compound & space group & method & result & experimental value \\
\hline
CaMgMo₃O₈ & P6₃mc, hexagonal & DFT-r2SCAN & volumetric mass density 5.16 g cm⁻³; atomization energy per atom 5.80 eV atom⁻¹ & - \\
Lu₂N & R3̄m, rhombohedral & DFT-r2SCAN & volumetric mass density 10.88 g cm⁻³; atomization energy per atom 5.79 eV atom⁻¹; density of states at the Fermi level 0.445 per eV per atom & - \\
LaFeN2 & P3121 & DFT-r2SCAN & volumetric mass density 6.26 g cm⁻³; energy relative to competing phases -82 meV per atom; atomization energy per atom 5.56 eV atom⁻¹ & - \\
CdSe & Fm-3m & r²SCAN+rVV10 & volumetric mass density 7.02 g cm⁻³; energy relative to competing phases 63 meV per atom; atomization energy per atom 2.67 eV atom⁻¹; density of states at the Fermi level 0.05 per eV per atom & CdSe (P63mc): cohesive energy = 2.46 eV per atom (Born-Haber cycle); CdSe (cadmoselite, wurtzite type, P63mc): density = 5.66 g/cm³ (X-ray density) \\